DFT results

r2SCAN predicts that K3H (P-3m1) has a resistivity at 300 K of a square wire 8 nm wide in r2SCAN of 21.2 μΩ cm.
r2SCAN predicts that La2Ni2I (Ama2) has a resistivity at 300 K of a square wire 8 nm wide in r2SCAN of 112.0 μΩ cm.
r2SCAN gives ZnAl (#194) a resistivity at 300 K of a square wire 8 nm wide in r2SCAN of 11.1 μΩ cm.
r2SCAN gives Pd₅InS (#123) a resistivity at 300 K of a square wire 8 nm wide in r2SCAN of 50.3 μΩ cm.
r2SCAN gives Ca₂Zn₂I (#194) a resistivity at 300 K of a square wire 8 nm wide in r2SCAN of 33.5 μΩ cm.
r2SCAN predicts that Pt₅SnSi (#123) has a resistivity at 300 K of a square wire 8 nm wide in r2SCAN of 41.9 μΩ cm.
r2SCAN gives Ta₃ReTc₂ (#123) a resistivity at 300 K of a square wire 8 nm wide in r2SCAN of 22.2 μΩ cm.
r2SCAN predicts that CuAu-type MgIn has a resistivity at 300 K of a square wire 8 nm wide in r2SCAN of 11.0 μΩ cm.
r2SCAN predicts that CaZn2Al2 (I4/mmm) has a resistivity at 300 K of a square wire 8 nm wide in r2SCAN of 20.7 μΩ cm.
r2SCAN gives Ti₂TaC₃ (#71) a resistivity at 300 K of a square wire 8 nm wide in r2SCAN of 20.6 μΩ cm.
r2SCAN predicts that Ru₃OsSi₄ (#229) has a resistivity at 300 K of a square wire 8 nm wide in r2SCAN of 20.0 μΩ cm.
r2SCAN gives BaMg₂Ag₄Si₂ (#123) a resistivity at 300 K of a square wire 8 nm wide in r2SCAN of 29.0 μΩ cm.
r2SCAN gives Y2SiI (P63/mmc) a resistivity at 300 K of a square wire 8 nm wide in r2SCAN of 39.0 μΩ cm.
r2SCAN predicts that SrGeH (Cmcm) has a resistivity at 300 K of a square wire 8 nm wide in r2SCAN of 34.2 μΩ cm.
r2SCAN gives LaCl2 (I4/mmm) a resistivity at 300 K of a square wire 8 nm wide in r2SCAN of 37.6 μΩ cm.
r2SCAN gives ThBe2H2 (P-3m1) a resistivity at 300 K of a square wire 8 nm wide in r2SCAN of 71.6 μΩ cm.
r2SCAN gives Lu₂BiAs (#194) a resistivity at 300 K of a square wire 8 nm wide in r2SCAN of 68.4 μΩ cm.
r2SCAN predicts that ScAlSi (Cmcm) has a resistivity at 300 K of a square wire 8 nm wide in r2SCAN of 24.9 μΩ cm.
r2SCAN predicts that LiPt₃Zn₂H (#123) has a resistivity at 300 K of a square wire 8 nm wide in r2SCAN of 12.2 μΩ cm.
r2SCAN predicts that TaMoTc₂ (#225) has a resistivity at 300 K of a square wire 8 nm wide in r2SCAN of 37.9 μΩ cm.
r2SCAN predicts that ZrReSi (#189) has a resistivity at 300 K of a square wire 8 nm wide in r2SCAN of 38.9 μΩ cm.
r2SCAN gives SrNiGe₃ (#107) a resistivity at 300 K of a square wire 8 nm wide in r2SCAN of 33.4 μΩ cm.
r2SCAN predicts that Pt2BiSb (P-6m2) has a resistivity at 300 K of a square wire 8 nm wide in r2SCAN of 26.8 μΩ cm.
r2SCAN gives PrPd₅Cu₂ (#139) a resistivity at 300 K of a square wire 8 nm wide in r2SCAN of 19.4 μΩ cm.